| Compound | System | Method | Remark | Result |
|---|---|---|---|---|
| dried amorphous SiO2 surface with strained, exposed Si and a free OH density of 1.4 nm⁻² | C atom (in C4F6; bonded to 2 C and F) of reacted hexafluorobutadiene (inserted into a surface Si-O bond), surface coverage 0.69 nm⁻² | HSE06 ΔSCF on r²SCAN+rVV10 geometries | its lab check passed, but had no case like this; one small patch, and a learned potential made the glass; the surface is metastable, as it has a lower form; other products may be lower | C 1s BE (vs. E_vac of the adsorbate-free surface, one-point calibration to experiment) 293.51 eV |
| methylated silica glass (SiCOH) with three Si atoms per methyl group (simulation cell Si30C10O55H30) | one N2 molecule, at one supercell's bottleneck, with a closest N–H contact of 2.44 Å and its centre 2.17 Å from the nearest atom of the empty host | r²SCAN+rVV10 | not checked against measurements; the glass is a bond-switching model; what the saddle joins is unconfirmed; the barrier is only a lower bound for its path | Ea for permeation (highest transition state on the easiest route through the glass vs. the free gas) 0.40 eV; energy barrier for diffusion along the easiest path through the glass (highest point minus lowest-energy site) 0.66 eV; zero-point vibrational energy correction to the permeation barrier height 0.04 eV |
| beta-silicon nitride | C–B complex (C_Si–B_Si), charge 0, spin 1/2, about C1 symmetry, nucleus: Si with 4 N at 1.72 to 1.73 Å, 1.72 Å from the atom with the most spin, the lower in isotropic coupling's size of 2 such | HSE | the isotropic part lacks core polarization | eigenvalue of A(²⁹Si) closest to zero 29.3 MHz; ²⁹Si hyperfine parameter A2 (principal values ordered by magnitude) 30.4 MHz; ²⁹Si HF tensor principal value Aii (largest in magnitude) 31.9 MHz |
| amorphous TiO2 with 4.1 OH per 100 Å² of surface | reaction [C2H5O]* + Ru(tmm)(CO)3 → [C2H5O]Ru(tmm)(CO)2* + CO (Ru(tmm)(CO)3 = tricarbonyl(trimethylenemethane)ruthenium) at a full inhibitor layer of ethanol (bound by EtOH + OH* → C2H5O* + H2O; 4.1 per nm²), 1.46 nm² of surface per supercell | HSE06-D3(BJ)//r²SCAN+rVV10 | not checked against measurements; one patch of a glass that a learned potential made; the separated products may be too high | net reaction energy with reactants and products at infinite separation 0.71 eV |